According to r2SCAN on r2SCAN+rVV10 geometries, a surface Cu atom (bonded to H and 9 Cu; level with the adsorbate-free surface's top heavy atom; one of 3 alike) beside reacted HBr (split into Br (on Cu) and H (on Cu)) on bare Cu(111) (coverage 1.14 per nm²) (remark: other products may be lower) has a ground-state q_Bader(Cu) of 0.08 e, an atoms-in-molecules (AIM) charge on Cu with the core vacancy present and its charge counted of 0.56 e and a CLS_max − CLS_min for Cu 2p3/2 over like atoms (initial state) of 0.07 eV.